Calculated properties

Crystal, Symmetry, System, Functional, Remark, Result
hexagonal Cr3Sn, P63/mmc, -, optB86b-vdW, -, DOS within ~0.4 eV of E_F 1.169 states/eV per atom
orthorhombic AlGaSSe2, Imm2, (1+1) SL, PBEsol+D3(BJ), doubtful: it includes the strain energy of another functional's geometry, formation energy from the elements -0.7 eV atom⁻¹
Cd4MgHgSe4Te2, Pmm2, 1 + 1 superlattice, PET-MAD-S 1.6 (machine-learned potential), -, G_H 15.24 GPa; Hill-averaged Young's modulus 40.93 GPa; Poisson's ratio (Voigt–Reuss–Hill average) 0.343; longitudinal sound velocity v_l (polycrystalline) 3.368 km/s; transverse wave speed c_T in a polycrystalline solid 1.646 km/s; Debye temperature from elastic constants 175.9 K
tetragonal ordered Y3Ru2Zn0.5Cd0.5, P4/mmm, (1+1) SL, r2SCAN meta-GGA, -, formation energy from the elements -0.4 eV atom⁻¹
Ta2CSeTe, -, ultrathin sheet, rev-vdW-DF2, -, formation energy from the elements -0.6 eV atom⁻¹
monoclinic ordered Ba2SbAs0.5P0.5Sn, Pm, (1+1) SL, r2SCAN meta-GGA, -, formation energy from the elements -1.0 eV atom⁻¹
WV4Al, F-43m, -, r2SCAN+SOC, -, formation energy from the elements 0.0 eV atom⁻¹
tetragonal TiSnS4, I-4, (1+1) SL, WC, -, effective mass of electrons 0.67 m₀
tetragonal ordered Al0.5Ga0.5N, P-4m2, (2+2) SL, DFT (PBEsol), -, mean atomic volume 11 A^3/atom
orthorhombic VRh, Cmmm, -, r2SCAN+SOC, -, formation energy from the elements -0.4 eV atom⁻¹
tetragonal CaYPd4Si2P2, P4mm, (1+1) SL, DFT (PBEsol), -, formation energy from the elements -1.0 eV atom⁻¹
ordered GeSe0.5Te0.5, -, "ultrathin sheet, bilayer, 0° twist, Se atop Ge", rev-vdW-DF2, -, interlayer binding energy of the bilayer 0.194 J m⁻²
Ba2Ca2Mg3Cd, Cmm2, 2 + 2 superlattice, r2SCAN meta-GGA, -, mean atomic volume 35 A^3/atom
rhombohedral K2FeRuO6, R-3m, (2+2) SL, r2SCAN meta-GGA, -, mean atomic volume 12 A^3/atom
rhombohedral Sc4Ir2CoNi, R-3m, (2+2) SL, DFT (PBEsol), -, formation energy from the elements -0.7 eV atom⁻¹
tetragonal NiPdB, P4/nbm, (2+2) SL, SOGGA11, -, mean atomic volume 11 A^3/atom
triclinic ordered Rb0.5K0.5HSO3, P1, (1+1) SL, revTPSS, doubtful: it includes the strain energy of another functional's geometry, formation energy from the elements -1.3 eV atom⁻¹
tetragonal Nb2Pd, I4/mcm, -, DFT-LDA, -, formation energy from the elements -0.1 eV atom⁻¹
rhombohedral TiNi2Al2, R3m, -, optPBE-vdW, doubtful: it includes the strain energy of another functional's geometry, formation energy from the elements -0.3 eV atom⁻¹
cubic Nb3Tl, Pm-3n, -, DFT (PBEsol), -, formation energy from the elements 0.1 eV atom⁻¹
cubic perovskite BaNbO3, Pm-3m, -, DFT-LDA, doubtful: it includes the strain energy of another functional's geometry, formation energy from the elements -3.3 eV atom⁻¹
tetragonal AuCuAgS2, P4/mmm, (1+1) SL, r2SCAN meta-GGA, -, calculated band gap E_g 0.0 eV
KRbGd2Se2S2, P2/m, 1 + 1 superlattice, HSE06 hybrid DFT, -, highest spin magnetic moment among all atomic sites 7.021 μ_B
orthorhombic SrNi2Ge, Pmmn, -, PET-OMat-S (machine-learned potential), -, G_H 25.52 GPa; Hill-averaged Young's modulus 67.01 GPa; Poisson's ratio (Voigt–Reuss–Hill average) 0.313; longitudinal sound velocity v_l (polycrystalline) 3.967 km/s; transverse wave speed c_T in a polycrystalline solid 2.069 km/s; Debye temperature from elastic constants 256.8 K
Ba2SnPbO6, P4/mmm, 1 + 1 superlattice, r2SCAN meta-GGA, -, formation energy from the elements -2.2 eV atom⁻¹
orthorhombic TiCoCu, Cmcm, -, SevenNet-0 (machine-learned potential), doubtful: it relaxed to a cell whose proportions differ from the given one's by over 8%, mean atomic volume 13 A^3/atom
hexagonal Cu5In, P-62m, -, LDA (VWN), -, DOS within ~0.4 eV of E_F 0.301 states/eV per atom
tetragonal Cr4In, I4/m, -, PET-OMat-S (machine-learned potential), not the ground state, bulk modulus B_0 182 GPa
Te2As2S, -, "ultrathin sheet, bilayer, 0° twist, Te atop As", sX-LDA, -, electron affinity (EA) 4.2 eV
orthorhombic Pd4Si, Cmmm, -, WC, -, calculated band gap E_g 0.0 eV
TaAlSi, Pmn21, 2 + 2 superlattice, sX-LDA, -, DOS within ~0.4 eV of E_F 0.282 states/eV per atom
cubic LaCd3, Fm-3m, -, HSE06 hybrid DFT, -, calculated band gap E_g 0.0 eV